Calculated properties

Task: estimate the DFT (r2SCAN) result for an In atom (bonded to 6 O at 2.14 to 2.41 Å) in amorphous indium gallium zinc oxide with an atomic ratio of In:Ga:Zn = 1:2:1 (defect-free, melt-quenched sample 2) (remark: such values missed their lab check, which had only other elements; a learned potential made the glass).
Answer: indium-115 quadrupolar coupling C_Q 212 MHz and η$_{Q}$ 0.62

Task: estimate the optB88-vdW//rev-vdW-DF2 result for IrCp(CO)2 adsorbed on Al/Ir-terminated IrAl(110) (remark: the same calculation in rev-vdW-DF2 missed its lab check on binding energies).
Answer: ΔG of adsorption at 200 °C and a pressure of 10 Pa, harmonic adsorbate model -1.29 eV, ΔG of adsorption at 300 °C and a pressure of 10 Pa, harmonic adsorbate model -0.99 eV and ΔG of adsorption at 400 °C and a pressure of 10 Pa, harmonic adsorbate model -0.69 eV

Task: estimate the ωB97M-V//ωB97X-D3(BJ) result for gaseous SiHF (name: fluorosilylene).
Answer: Si-centred 3p character of the orbital holding the additional electron in the structurally relaxed anion 92 %, F-centred 2p character of the orbital holding the additional electron in the structurally relaxed anion 5 % and rms radius of the added electron's orbital at the anion equilibrium geometry 2.1 Å

Task: estimate the r2SCAN+rVV10 result for benzoic acid adsorbed on amorphous SiO$_{2}$ with 4.1 OH/nm² (simulation cell cross-section 1.45 nm²) (remark: one patch of a glass that a learned potential made; the slab has a lower form).
Answer: closest approach of the molecule's O to any surface H atom 1.66 Å, closest approach of the molecule's H to any surface O atom 1.86 Å and total Bader charge of the adsorbed molecule 0.05 e